DFT results

compound & symmetry & functional & ΔHf [eV atom⁻¹] \\
\hline
Ti2Mn3Al & No. 65 & PET-OMat-S (machine-learned potential) & -0.33 \\